formula & space group & theory & remark & result \\
\hline
F7 La1 Nb1 & P$\bar{1}$ & r2SCAN+rVV10 & the magnetic order is undecided & largest local moment 0.47 Bohr magnetons; μ$_{0M}$ 0.00 T; energy of the lowest non-ferromagnetic order relative to the ferromagnetic state -1 meV per magnetic atom \\
Ba5 P3 Zr2 & P2$_1$/c & r²SCAN & - & largest local moment 0.07 Bohr magnetons; μ$_{0M}$ 0.01 T; unsigned degree of spin polarisation at E$_F$ 14 % \\
NiSb3O6 & P-3 & r2SCAN+U+rVV10 & - & largest local moment 1.70 Bohr magnetons; μ$_{0M}$ 0.00 T; energy of the lowest non-ferromagnetic order relative to the ferromagnetic state -12 meV per magnetic atom \\
Al2 S6 Ta1 Zn1 & P3m1 & r2SCAN+rVV10 & the magnetic order is undecided & largest local moment 0.24 Bohr magnetons; μ$_{0M}$ 0.03 T; unsigned degree of spin polarisation at E$_F$ 56 %; energy of the lowest non-ferromagnetic order relative to the ferromagnetic state 0.0 meV per magnetic atom \\
Dy1 Ni1 O4 Pt1 & P$\bar{1}$ & r2SCAN+U & 4f moments left out; the magnetic order is undecided & largest local moment 1.09 Bohr magnetons; μ$_{0M}$ 0.07 T; unsigned degree of spin polarisation at E$_F$ 23 % \\
Mo1 Nb1 O4 & I4$_1$md & r2SCAN+U & - & largest local moment 1.68 Bohr magnetons; μ$_{0M}$ 0.00 T; energy of the lowest non-ferromagnetic order relative to the ferromagnetic state -7 meV per magnetic atom \\
As1 C1 Cr3 & Cmcm & r²SCAN & - & largest local moment 2.53 Bohr magnetons; μ$_{0M}$ 0.55 T; unsigned degree of spin polarisation at E$_F$ 79 %; energy of the lowest non-ferromagnetic order relative to the ferromagnetic state -149 meV per magnetic atom \\
SrCu3O4 & P4/mmm & r2SCAN+U & - & largest local moment 0.68 Bohr magnetons; μ$_{0M}$ 0.00 T; energy of the lowest non-ferromagnetic order relative to the ferromagnetic state -115 meV per magnetic atom \\
Cu1 O6 S2 Sr1 & P2$_1$/m & r²SCAN & - & largest local moment 0.44 Bohr magnetons; μ$_{0M}$ 0.00 T; energy of the lowest non-ferromagnetic order relative to the ferromagnetic state -42.1 meV per magnetic atom \\
Fe2Pd2Pt & I4/mmm & r²SCAN & - & largest local moment 3.31 Bohr magnetons; μ$_{0M}$ 1.22 T; unsigned degree of spin polarisation at E$_F$ 56 %; energy of the lowest non-ferromagnetic order relative to the ferromagnetic state 17 meV per magnetic atom \\
B1 C1 Cr2 & Cmcm & r²SCAN & - & largest local moment 1.51 Bohr magnetons; μ$_{0M}$ 0.00 T; unsigned degree of spin polarisation at E$_F$ 0.00 %; energy of the lowest non-ferromagnetic order relative to the ferromagnetic state -9.1 meV per magnetic atom \\
O4 Sr2 & C2/m & r²SCAN & - & largest local moment 0.49 Bohr magnetons; μ$_{0M}$ 0.00 T; energy of the lowest non-ferromagnetic order relative to the ferromagnetic state -12 meV per magnetic atom \\